DFT results

LDA on PBEsol geometries gives randomly placed interstitial O atoms in Co in P63/mmc (3.1 per 100 lattice sites, begun with parallel moments) a density of states at the Fermi level of 0.92 states/(eV atom). ωB97M-V//ωB97X-D3(BJ) gives the gas-phase protolysis SiH(N(CH3)2)3 + CH3SH → Si(N(CH3)2)3(SCH3) + H2 a Eckart tunneling factor at the highest transition state (100 °C) of 1.7, a Eckart tunneling factor at the highest transition state (200 °C) of 1.4, a Eckart tunneling factor at the highest transition state (300 °C) of 1.2 and a Eckart tunneling factor at the highest transition state (400 °C) of 1.2. ωB97M-V/SMD//B3LYP-D4 with no outer waters gives the aqueous conversion of [Sc(H3SiO4)(OH)(H2O)4]⁺ (octahedral, singlet, ligand bound by 1 O, protonated at O ×3) to [Sc(H3SiO4)(OH)(H2O)6]⁺ (dodecahedral, singlet, ligand bound by 1 O, protonated at O ×3) (balanced by liquid water; ligand, in any protonation state: silicate) (remark: not checked against measurements; a structure keeps a stray imaginary mode) a standard Gibbs energy change at 25 °C of 40.1 kJ/mol. r2SCAN gives B on Ge's site next to interstitial F in diamond-cubic Ge in Fd-3m (at the measured lattice, charge 0, Cs symmetry, local vibrational mode: the 3rd highest of 4) a share of the mode's kinetic energy (on the defect's B) of 0.93, a share of the mode's kinetic energy (on a Ge 2.14 Å from the defect's B) of 0.04 and an angle of the motion from a ⟨100⟩ direction (for the defect's B) of 27 degrees. optB88-vdW//rev-vdW-DF2 predicts that SiCl$_{2}$F$_{2}$(ads) → SiCl$_{2}$F(ads) + F(ads) on HfSi(210) (Si termination, b < c < a setting) (remark: the same calculation in rev-vdW-DF2 missed its lab check; DFT didn't follow the whole path) has an activation barrier from the adsorbed reactant of 0.35 eV and an energy of the transition state relative to the gas-phase reactant of -0.28 eV. r2SCAN predicts that interstitial W in zinc-blende GaAs in F-43m (net spin 2 μB at charge +2 and 1 μB at charge +1) (remark: this method missed its lab check) has a transition level above valence band (+2/+1) of 0.26 eV and a transition level below conduction band (+2/+1) of 0.70 eV. optB88-vdW//rev-vdW-DF2 gives the step cyclo[CH(SiCl)CHCHCHCH]* → (C5H5)* + SiCl* on Sc/Si-terminated ScSi(010) (axes c < a < b) (remark: not checked against measurements; a bond is so stretched that an adsorbate may be little more than its pieces) a reaction energy (each species adsorbed separately) of -2.17 eV. PBEsol with a finer k-mesh on r²SCAN+rVV10 geometries gives a short-circuited Mo(110)/wurtzite Al$_{0.67}$Sc$_{0.33}$N(0001)/Mo(110) capacitor (8 cation planes thick, ordered alloy with zigzag chains of the rarer cation, bcc Mo strained to fit the film, single domain, with Si in place of all the outermost cations at its top interface, at the top electrode) (remark: the same calculation in r2SCAN+rVV10 missed its lab check; an interface reacted; includes any change in the interface's bonding) a change in the electron barrier on polarization switching (pointing away from the electrode minus toward it) of -1.17 eV. HSE06 gives a tungsten–vacancy defect pair ($\mathrm{W_{Hf}}$–$\mathrm{V_{Hf}}$) in monoclinic HfO$_{2}$ (spin magnetic moments of 1 and 0 μB in charge states -1 and -2, respectively) (remark: one charge is never the lowest (negative U)) a mass-weighted displacement ΔQ between the charge states (-1/-2) of 3.34 amu^½ Å and a largest displacement of an atom between the charge states (-1/-2) of 0.23 Å. r2SCAN predicts that a Zn atom (with a share of the trapped electrons; neighbours O at 1.90, 2.01 and 2.10 Å; nearest metal Zn at 2.49 Å; 4.36 Å from the defect) at interstitial H (charge -1; as a hydroxyl; nearest metals Zn at 2.2 Å, Zn at 2.4 Å, Zn at 2.5 Å, Zn at 2.5 Å and Zn at 2.6 Å) in amorphous In-Zn oxide (In:Zn = 1:3) (remark: not checked against measurements; a learned potential made the glass; it may ionize in a larger cell; metals trap two of the electrons, and in HSE06 such forms are almost never as stable as charge +1; without the cell's charged background, about 0.2 eV higher per unit of positive charge; with the core hole its sign may differ) has an initial-state Zn 1s binding-energy shift (relative to its element's mean in the defect-free film) of 0.67 eV and an initial-state Zn 1s binding-energy shift (relative to the same atom without the defect) of 0.95 eV. LDA + Landauer transport predicts that the Co_Si substitutional defect at the (011) twin boundary of MnP-type NiSi (areal solute density 3.01 atoms/nm²) (remark: the same calculation in r2SCAN missed its lab check on pure metals' clean boundaries; the solute hardly binds there; the solute's site lies off the boundary plane; what a magnetic solute adds depends strongly on the functional; may not be converged) has a specific resistance added to the clean boundary's of 0.78 fΩ m², a specific resistance of 2.55 fΩ m², a mean electron reflection probability of 59.3 % and a Landauer conductance per area of 0.2328 ×10¹⁵ S/m². harmonic transition-state theory on optB88-vdW//rev-vdW-DF2 predicts that the reaction cyclo[CH(SiI)CHCHCHCH]* → cyclo[CH(Si)CHCHCHCH]* + I* on Co/Si-terminated CoSi2(110) (remark: the same calculation in rev-vdW-DF2 missed its lab check on barriers) has a log10 of the forward rate constant in s⁻¹ (200 °C) of 12.5, a log10 of the forward rate constant in s⁻¹ (300 °C) of 12.8, a log10 of the forward rate constant in s⁻¹ (400 °C) of 13.1 and a log10 of the backward rate constant in s⁻¹ (300 °C, per site at unit coverages) of 8.8.